DFT results

RuNi2Al3 intermetallic (space group P4/mmm, No. 123) by PET-OMat-S (machine-learned potential) => C44 106.0 GPa, polycrystalline Poisson's ratio ν (Hill average) 0.271, polycrystalline longitudinal sound velocity 6.605 km/s, transverse elastic wave velocity in the polycrystal 3.701 km/s, ΘD (elastic) 527.1 K
magnesium nickel oxide MgNiO2 (space group Pmmm, No. 47) by PET-OMat-S (machine-learned potential) => atomic volume 10 Å3/atom